Simulation summary

Within r2SCAN meta-GGA, Os impurity in iridium oxide (IrO2) in P4_2/mnm, no. 136 (Δμi ≤ 0 and vacancy E_f ≥ 0 as the only bounds on the rich limits, no limits from other compounds) (remark: this method missed its lab check) is found to have an equilibrium activation energy of diffusion by Ir vacancies, from its most stable site (Ir-rich) of 8.53 eV and an equilibrium activation energy of diffusion by Ir vacancies, from its most stable site (O-rich) of 5.68 eV.